DFT results

* elementary step CCCC(CF2)O* → CCCC(CF)O* + F* on the Al/Cu-terminated η2-CuAl(001) surface, with cell axes ordered b < c < a: r2SCAN+rVV10//rev-vdW-DF2 (remark: not checked against measurements; the surface itself rearranges) ΔE of reaction with adsorbates at infinite separation -1.32 eV
* hydroxylated monoclinic ZrO2 (-111) with terminal OH, bridging OH and H2O densities of 2.3, 2.3 and 2.3 nm⁻² respectively, reaction O-H* + MoO2Cl2 → O-MoO2Cl* + HCl (first ligand exchange), 1.33 nm² supercell: r2SCAN+rVV10 (remark: not checked against measurements; other bonds change too) reaction energy after byproduct desorption, relative to the separated reactants -1.33 eV, reaction energy ΔE from non-interacting reactants to adsorbed products, desorption not included -1.86 eV, desorption energy of the gas-phase product 0.53 eV
* reaction MoO(acac)2(OH)* → MoO(acac)2* + OH* on Mo(111), acac: acetylacetonate: RPBE//rev-vdW-DF2 (remark: this method puts whole depositions too far uphill; close to its periodic image, so may depend on the cell's size) ΔE of reaction with adsorbates at infinite separation -0.26 eV
* Al(N(CH3)2)3Br(a) → Al(N(CH3)2)2Br(a) + N(CH3)2(a) on Al-terminated D0_23-type ZrAl3(110): r2SCAN+rVV10//rev-vdW-DF2 (remark: this method puts whole depositions too far uphill) ΔE of reaction with adsorbates at infinite separation -1.32 eV
* a-SiO2 (4.1 OH/nm²), reaction O-H* + O-Zr(OH)3* → (O)2Zr(OH)2* + H2O (condensation; following O-H* + ZrCl4 → O-ZrCl3* + HCl and then O-ZrCl3* + H2O → O-ZrCl2(OH)* + HCl and then O-ZrCl2(OH)* + H2O → O-ZrCl(OH)2* + HCl and then O-ZrCl(OH)2* + H2O → O-Zr(OH)3* + HCl; the grafted Zr is bonded to one O and one OH of the surface), 1.45 nm² supercell: rev-vdW-DF2//r2SCAN+rVV10 (remark: not checked against measurements; may be largely strain; one patch of a glass that a learned potential made) reaction energy to the separated products 0.45 eV, surface reaction energy before desorption of the gaseous product 0.00 eV, desorption energy of the gas-phase product 0.45 eV
* glassy InGaZnO4, reaction Zn-O + NH3 → Zn-NH2 + H-O of one molecule with one Zn-O bond, at one 1.95 Å bond picked for a low transition state and for a low product, with the attacked Zn bonded to 4 O, and the leaving O to 2 Zn, 1 Ga and 1 In at angles of 90°, 104° and 157° to the bond: PBE0-D3(BJ) on r2SCAN+rVV10 geometries (remark: the same calculation in r2SCAN+rVV10 missed its lab check on reaction energies; a learned potential made the glass; other bonds change too; the search is unsure in glasses with a metal; the attacked bond doesn't fully break) energy change on reaction, starting from the free gas and the gas-free glass (negative when favoured) -0.41 eV
* Cl loss from adsorbed SiHCl3 to give SiHCl2* and Cl* on the Co/Si termination of CoSi(100) after preadsorption of 3.4 CH2CHCH2/nm², surface cell area 1.17 nm²: RPBE//rev-vdW-DF2 (remark: not checked against measurements; the layer rearranges into a higher form than its reference, and a lower one may exist) ΔE of reaction with adsorbates at infinite separation -0.15 eV
* Si0.5Ge0.5(100)-p(2×2) buckled-dimer surface, no adsorbates, etch step (*Ge)(*GeF)(*Si)SiF → the surface without it + SiF2(g) (SiF2 leaving, with its neighbour's F; once the site has reacted with 1 F2), 1.22 nm² surface cell: rev-vdW-DF2//r2SCAN+rVV10 (remark: r2SCAN+rVV10 missed its lab check on desorption; for the first to leave a perfect terrace; one random arrangement of the alloy) reaction energy to separated products 2.60 eV, desorption energy of the gas-phase product 0.52 eV
* formation of CHOH* and O* from HCOOH* on the Ru(0001) slab with Cp preadsorbed at a surface density of 1.9 nm⁻², surface cell area 1.59 nm²: r2SCAN+rVV10//rev-vdW-DF2 (remark: not checked against measurements; an adsorbed state may be short-lived) ΔE of reaction with adsorbates at infinite separation -0.73 eV
* reaction Mo(cyclo[CCHCHCHCH])(Cp)* → Mo(Cp)* + cyclo[CCHCHCHCH]* on Si-terminated Mo5Si3(110): RPBE//rev-vdW-DF2 (remark: this method puts whole depositions too far uphill) ΔE of reaction with adsorbates at infinite separation -0.11 eV
* surface reaction CHCN_ads → CH_ads + CN_ads at the Hf/N-terminated (100) surface of HfN: rev-vdW-DF2 (remark: not checked against measurements) ΔE of reaction with adsorbates at infinite separation 1.28 eV
* reaction vtms* → Si(CH3)3* + CH2CH* on Al/Cu-terminated θ-CuAl2(101), vtms: vinyltrimethylsilane, SiC5H12: optB88-vdW//rev-vdW-DF2 (remark: not checked against measurements) ΔE of reaction with adsorbates at infinite separation 0.13 eV
* Si(100)-(2×1), with one NH2 and one H on each dimer, and every NH2 on the same side of the row, reaction N-H* + SiH2(NEt2)2 → N-SiH2(NEt2)* + HNEt2 (first ligand exchange), 1.18 nm² cell: HSE06-D3(BJ)//r2SCAN+rVV10 with a ωB97M-V cluster correction (remark: not checked against measurements; the by-product is still bonded) reaction energy ΔE from non-interacting reactants to adsorbed products, desorption not included -0.16 eV, desorption energy of the gas-phase product 0.31 eV
* cyclo[CH2CH2CH2CH2CH2CH]* → cyclo[CH2CH2CH2CH2CHCH]* + H* on the Mo/Si-terminated tetragonal MoSi2(110) surface: r2SCAN+rVV10//rev-vdW-DF2 (remark: not checked against measurements) ΔE of reaction with adsorbates at infinite separation -0.24 eV
* elementary step SiHCl3* → SiHCl2* + Cl* on the Si termination of NbSi2(10-12) at 6.5 nm⁻² Br precoverage, surface cell area 1.53 nm²: rev-vdW-DF2 (remark: not checked against measurements; the surface itself rearranges) ΔE of reaction with adsorbates at infinite separation 0.69 eV
* Al(acac)(CH3)2* dissociating to Al(acac)(CH3)* + CH3* at Cu(111), acac: acetylacetonate: r2SCAN+rVV10//rev-vdW-DF2 (remark: this method puts whole depositions too far uphill) ΔE of reaction with adsorbates at infinite separation -0.39 eV
* elementary step BH2OC(CF3)(CHC(CF3)(O))* → BHOC(CF3)(CHC(CF3)(O))* + H* over the Ir(111) slab: RPBE//rev-vdW-DF2 (remark: not checked against measurements; a bond is so stretched that an adsorbate may be little more than its pieces; a lower, chelated state may have been missed) ΔE of reaction with adsorbates at infinite separation -0.29 eV
* a-Si:H with 10 at.% H (H12Si108 model), reaction Si-H + HBr → Si-Br + H2 of one molecule with one Si-H bond, lowest value found among bonds of this type: rev-vdW-DF2 on r2SCAN+rVV10 geometries (remark: the same calculation in r2SCAN+rVV10 missed its lab check on reaction energies; a learned potential made the glass; some cells of the glass have a lower form) ΔE_rxn (vs. free molecule + empty glass, by-product removed to the gas phase, negative = favourable) -1.04 eV
* fluorinated wurtzite ZnO(10-10), with 11.9 F per nm², ligand transfer F* + Ga(NMe2)3 → NMe2* + GaF(NMe2)2, which hands NMe2 to a top Zn atom (originally bonded to 4 F and 1 O), 1.34 nm² cell: HSE06-D3(BJ)//r2SCAN+rVV10 (remark: not checked against measurements; its electronic state is in doubt; the path was followed in a higher electronic state; the surface is metastable, as it has a lower form) final-state energy before desorption, relative to the separated reactants -0.94 eV, product desorption energy 0.24 eV
* elementary step SiHCl3* → SiHCl2* + Cl* on the Si termination of Mo3Si(110) at 5.9 nm⁻² I precoverage, surface cell area 1.35 nm²: RPBE//rev-vdW-DF2 (remark: not checked against measurements; an adsorbed state may be short-lived) ΔE of reaction with adsorbates at infinite separation 3.01 eV
* the reaction SiH4* + F* → SiH3* + HF* on Si/Ti-terminated C54-TiSi2(131) (axes a < b < c): r2SCAN+rVV10//rev-vdW-DF2 (remark: not checked against measurements) ΔE of reaction with adsorbates at infinite separation 0.77 eV
* reaction Ta((CH3)3CN)(N(CH3)2)3(NH3)* → Ta((CH3)3CN)(HN(CH3)2)(N(CH3)2)2(NH2)* on N-terminated ε-TaN(10-11): RPBE//rev-vdW-DF2 (remark: this method puts whole depositions too far uphill; a pose with a barely broken bond is lower) ΔE of reaction with adsorbates at infinite separation -0.56 eV
* hydrogenated amorphous carbon (a-C:H) with 36% H (modelled as C96H54), reaction C=C + NH3 → C(NH2)-CH of one molecule with one C=C bond, at one 1.32 Å bond picked as typical, with the attacked C bonded to 3 C, and the double bond's other C to 3 C at angles of 116° and 126° to the bond: r2SCAN+rVV10 (remark: this method missed its lab check on reaction energies; the glass is a bond-switching model) energy change on reaction, starting from the free gas and the gas-free glass (negative when favoured) 1.29 eV
* H-covered Ge(001)-2×1, reaction SiH3(g) + H* → SiH4(g) (abstraction by a radical) at a surface Ge atom, 2.56 nm² cell: RPBE//r2SCAN+rVV10 (remark: not checked against measurements) net reaction energy including product desorption, from separated reactants to separated products -0.93 eV, product-complex energy relative to the separated reactants (products adsorbed, not yet desorbed) -0.75 eV, desorption energy of the gaseous product -0.17 eV